DFT results

We ran r²SCAN ΔSCF on r²SCAN+rVV10 geometries on a Cl atom (no bond to the surface; accepting 3 H bonds from N) of reacted HCl (split into Cl (with no bond to the surface) and H (on N)) on β-Si3N4(10-10) surface with 4.5 NH2 and 4.5 NH groups per nm² (θ = 0.76 nm⁻²) (remark: its lab check passed, but had no case like this; other products may be lower) and found that its core-level Cl 2p3/2 binding energy (from the vacuum level of the adsorbate-free surface, calibrated to one measured line) is 201.39 eV.

We ran r²SCAN+rVV10 on a freestanding HfO2 membrane with (001) faces and 4 cation layers, derived from the centrosymmetric Pbcn polymorph (orientation given in the axes of a 4.9 × 5.7 × 5.2 Å cell, both faces clean) (remark: not checked against measurements) and found that its surface stress along the cell's 4.90 Å edge (positive if tensile) is 1.08 N/m, its surface stress perpendicular to the cell's 4.90 Å edge (positive if tensile) is -1.20 N/m and its magnitude of the shear surface stress along the cell's 4.90 Å edge is 0.01 N/m.

We ran r2SCAN on an O atom (bonded to 2 Si at 1.64 to 1.66 Å with an angle of 134°; 5.3 Å into the amorphous SiO2 from the electrode's outer plane) in a stack of sandwich of non-crystalline SiO2 between TaN(001) slabs (oxygen content raised by 4.0 atoms per nm²) (remark: one small model of the interface) and found that its Bader charge of O (ground state) is -1.67 e and its gain of electrons on the atom with a core hole (in the bands within about 1 eV of the Fermi level) is 0.00.

When SiI2N(C(CH3)(NCH3))(CH3) adsorbed on Ni/Si-terminated NiSi(010) (axes b < a < c) is calculated with RPBE//rev-vdW-DF2 (remark: the same calculation in rev-vdW-DF2 missed its lab check), the formation energy (against CH4(g), NH3(g), SiH4(g), HI(g) and H2(g)) is 3.32 eV.

When a Fe substitutional on Sn in rutile tin dioxide (charge +1, spin 3/2, about D2h symmetry, nucleus: Sn with 6 O at 2.06 to 2.08 Å, 5.74 Å from the atom with the most spin, mean of 8 alike) is calculated with DD-PBE0 on HSE06 geometries (remark: the ground state is unsure; the isotropic part lacks core polarization), the isotropic ¹¹⁹Sn hyperfine coupling a is -3.15 MHz and the axial ¹¹⁹Sn hyperfine coupling b (A∥ = a + 2b) is -0.12 MHz.

When a Bi substitutional on Si in zinc blende Ge0.5Si0.5 (F-43m) (ordered cell, defect charge +1, defect density 1e20 cm⁻³, scattering by free carriers not included) is calculated with PBEsol (partly with r²SCAN force constants) + T-matrix and Boltzmann transport (remark: the same calculation in r2SCAN missed its lab check on dopants that give free carriers; from a small supercell, whose images affect the defect strongly; the real, disordered material conducts heat much less well), the lattice thermal conductivity at 200 K is 49.1 W/(m K), the lattice thermal conductivity at 400 K is 30.6 W/(m K) and the lattice thermal conductivity at 600 K is 22.9 W/(m K).

When monoclinic (P21/c) HfO2 with La on 6.25% of the cation sites and F on 3.12% of the anion sites (stress-free, one quasi-random Hf30La2O62F2 cell) is calculated with r²SCAN+rVV10, the effective coordination number of La is 6.7, the mean bond length of La is 2.348 Å, the effective coordination number of Hf is 6.7, the mean bond length of Hf is 2.128 Å, the effective coordination number of O is 3.4 and the mean bond length of O is 2.135 Å.

When P on Si's site next to interstitial O in 4H-SiC (P63mc) (4H polytype, charge +1, C1 symmetry, atom: the defect's P, with 4 C as neighbours) is calculated with r2SCAN (remark: the defect has a further local mode, which wasn't calculated), the on-site force constant (stiffest axis, with all other atoms held) is 36.3 eV/Å², the on-site force constant (middle axis, with all other atoms held) is 32.8 eV/Å² and the on-site force constant (softest axis, with all other atoms held) is 30.0 eV/Å².

We ran r²SCAN+rVV10 on In6/H-Si(111), with one H on every top Si atom (most stable of the structures adsorbed flat) (remark: the flat form may be barely stable, or a saddle) and found that its shortest In-In distance within the cluster is 2.95 Å, its shortest distance to a surface H atom is 2.22 Å, its net Bader charge on the cluster is 0.61 e, its net Hirshfeld spin moment on the cluster is 0.0 μB and its adhesion energy against the free cluster frozen in this shape (positive if bound) is 1.25 eV.

When the decomposition of adsorbed SiH2N(C(CH3)(NCH3))(CH3) to adsorbed SiHN(C(CH3)(NCH3))(CH3) and adsorbed H over Ni-terminated δ-Ni2Si(100) (indexed with b < a < c) is calculated with r²SCAN+rVV10//rev-vdW-DF2 (remark: not checked against measurements), the reaction energy (each species adsorbed separately) is 0.04 eV.

We ran HSE06 on an Er substitutional on Mo in molybdenite (molybdenum disulfide) (P63/mmc) (remark: not checked against measurements) and found that its highest stable charge is 0.00 e and its lowest stable charge is -2 e.

We ran HSE06 on a Mg interstitial in monoclinic zirconia and found that its distance from the Mg atom to its nearest neighbour, O (charge +2) is 1.90 Å, its distance from the Mg atom to its nearest neighbour, O (charge +1) is 1.92 Å and its distance from the Mg atom to its nearest neighbour, O (charge 0) is 1.93 Å.

We ran HSE06 on Al substituting for W in an amorphous Al2O3 capacitor with W(110) electrodes and 6.2 additional O atoms per nm² (electrode plane in contact with the oxide, interface 1, first shell of 2 O + 6 W, defect coverage 8.8×10¹³ cm⁻²) (remark: one site in one model; includes a wider rearrangement of the stack; another form of the defect shifts it differently; only its sign was checked against measurements) and found that its shift of the electron barrier (positive if the effective work function rises) is 0.68 eV.

We ran r²SCAN-D4//ωB97X-D3(BJ) on the gas-phase dissociative ionization e⁻ + ZrCl3(OPh) → ZrCl3 + OPh⁺ + 2 e⁻ (remark: not checked against measurements) and found that its thermochemical threshold energy at 0 K is 12.86 eV.

When the aqueous oxidation of the Si-Si bond of Si(OH)F2-SiH3 (a cluster model of silicon) by H2O2 (3 further explicit waters, etchant at 1 mol/L, multistep oxidation) is calculated with DLPNO-CCSD(T)/CBS//B3LYP-D4 plus ωB97M-V/SMD solvation (remark: this method missed its lab check), the Gibbs energy of the reactant complex relative to the separated reactants (25 °C) is 25.2 kJ/mol, the Gibbs energy of the intermediate relative to the separated reactants (adduct, 25 °C) is 59.9 kJ/mol, the Gibbs energy of the second transition state relative to the separated reactants (Si-O forms, Si-Si breaks, O-O breaks and H transfer, 25 °C) is 78.7 kJ/mol and the Gibbs energy of the product complex relative to the separated reactants (25 °C) is -529.0 kJ/mol.

When gaseous PH2(OSiMe3) (name: (trimethylsiloxy)phosphine) is calculated with ωB97X-D3(BJ), the zero-point energy is 3.654 eV.